DFT results

With WC+SOC, we obtain for CsCl-type AlCo a D(E) averaged from about 0.2 eV below to about 0.2 eV above E_F of 0.447 states/eV per atom and an average Fermi velocity of 3.074 10⁵ m/s. Calculations on MnSrSi2 in I4/mmm (at 4 GPa) with LDA yield a D(E) averaged from about 0.2 eV below to about 0.2 eV above E_F of 0.718 states/eV per atom, a spin polarization near E_F of -24.76 % and a largest local spin magnetic moment μ_spin of 1.991 μ_B. Calculations on Ga3PNSb in P3m1 with PBEsol (remark: doubtful) yield a D(E) averaged from about 0.2 eV below to about 0.2 eV above E_F of 0.189 states/eV per atom. With LDA, we obtain for ScBN2 in C2/m (+2.4% biaxial strain in the (001) plane, other dimensions held) a D(E) averaged from about 0.2 eV below to about 0.2 eV above E_F of 0.115 states/eV per atom. Calculations on LaRhGe3 in I4mm (+1.2% biaxial strain in the (110) plane) with r2SCAN yield a D(E) averaged from about 0.2 eV below to about 0.2 eV above E_F of 0.305 states/eV per atom, a strain energy per atom of 3.147 meV per atom and a mean in-plane stress (negative in compression) of 2.135 GPa. With RPBE, we obtain for FeTi2S2Se2 in C2/m (at 10 GPa) a D(E) averaged from about 0.2 eV below to about 0.2 eV above E_F of 0.465 states/eV per atom. Calculations on Ru3Ir in P-3m1 with vdW-DF-cx yield a D(E) averaged from about 0.2 eV below to about 0.2 eV above E_F of 0.835 states/eV per atom. Calculations on SnAgF6 in P-1 with r2SCAN yield a D(E) averaged from about 0.2 eV below to about 0.2 eV above E_F of 0.595 states/eV per atom. Calculations on Pt2ZrSe6 in P-3m1 (-1.2% biaxial strain in the (0001) plane) with vdW-DF yield a D(E) averaged from about 0.2 eV below to about 0.2 eV above E_F of 0.129 states/eV per atom. With LAK, we obtain for AgHfSi2 in P4/nmm a D(E) averaged from about 0.2 eV below to about 0.2 eV above E_F of 0.346 states/eV per atom. Calculations on CdSiAs2 in P3m1 (on the lattice of PbSiAs2) with LDA yield a D(E) averaged from about 0.2 eV below to about 0.2 eV above E_F of 0.362 states/eV per atom and an average Fermi velocity of 2.897 10⁵ m/s. Calculations on CoB in Pnma (at 10 GPa) with rSCAN (remark: doubtful) yield a D(E) averaged from about 0.2 eV below to about 0.2 eV above E_F of 0.161 states/eV per atom. With TPSS, we obtain for Ge2PbC3 in P3m1 (-2.25% uniaxial strain along [0001]) a D(E) averaged from about 0.2 eV below to about 0.2 eV above E_F of 0.133 states/eV per atom. With PBEsol, we obtain for ordered PdGe0.5Si0.5 in P2_1/m (+4.5% shear strain between [001] and [100]) a D(E) averaged from about 0.2 eV below to about 0.2 eV above E_F of 0.289 states/eV per atom, a strain energy per atom of 9.078 meV per atom and a shear stress τ of 4.288 GPa. With r2SCAN, we obtain for a two-dimensional crystal of TiMoSe4 a D(E) averaged from about 0.2 eV below to about 0.2 eV above E_F of 0.523 states/eV per atom. Calculations on Zr2AlC MAX phase in P63/mmc (-1% biaxial strain in the (0001) plane) with r2SCAN+rVV10 yield a D(E) averaged from about 0.2 eV below to about 0.2 eV above E_F of 0.310 states/eV per atom. With revTPSS, we obtain for ReSSe in R3m a D(E) averaged from about 0.2 eV below to about 0.2 eV above E_F of 0.673 states/eV per atom and an average Fermi velocity of 3.611 10⁵ m/s. With LDA, we obtain for TaTiC2 in Pmmn (+2.4% uniaxial strain along [100]) a D(E) averaged from about 0.2 eV below to about 0.2 eV above E_F of 0.307 states/eV per atom. As measured, Na (Im-3m) has a shear modulus of 2.53 GPa (bcc, 298 K), a Young's modulus of 6.8 GPa (bcc), a C11 of 7 GPa (single crystal, 300 K) and a C12 of 6.1 GPa (single crystal, 300 K). Calculations on Na in Im-3m with PBEsol yield a D(E) averaged from about 0.2 eV below to about 0.2 eV above E_F of 0.463 states/eV per atom, an average Fermi velocity of 10.54 10⁵ m/s, an arithmetic mean of the Voigt and Reuss shear moduli of 2.73 GPa, an E_Hill of 7.33 GPa, an elastic tensor component C11 of 8.65 GPa and an elastic tensor component C12 of 7.31 GPa. Calculations on a two-dimensional crystal of FeBr2 with MS2 yield a D(E) averaged from about 0.2 eV below to about 0.2 eV above E_F of 0.859 states/eV per atom, a spin polarization near E_F of -100 % and a largest local spin magnetic moment μ_spin of 3.463 μ_B. With LDA, we obtain for InB2Sb3 in Fmm2 (remark: doubtful) a D(E) averaged from about 0.2 eV below to about 0.2 eV above E_F of 0.360 states/eV per atom. With r2SCAN+D3(BJ), we obtain for Ag5CuSn2 in Pmm2 (+0.5% uniaxial strain along [010]) a D(E) averaged from about 0.2 eV below to about 0.2 eV above E_F of 0.259 states/eV per atom. With r2SCAN, we obtain for rock-salt ZrN in Fm-3m (-1.2% biaxial strain in the (001) plane) a D(E) averaged from about 0.2 eV below to about 0.2 eV above E_F of 0.319 states/eV per atom, an average Fermi velocity of 10.47 10⁵ m/s, a strain energy per atom of 7.231 meV per atom and a mean in-plane stress (negative in compression) of -8.011 GPa. With r2SCAN, we obtain for Al2Cu2Ti3 in I4mm a D(E) averaged from about 0.2 eV below to about 0.2 eV above E_F of 0.635 states/eV per atom.